DFT results

## KPuTiO6 (No. 163)
r²SCAN+U results
Ti 3d orbital occupancy per atom: 1.9
normalized first moment of the occupied Ti 3d projected density of states about the VBM: -2.82 eV
O 2p orbital occupancy per atom: 4.6
normalized first moment of the occupied O 2p projected density of states about the VBM: -2.18 eV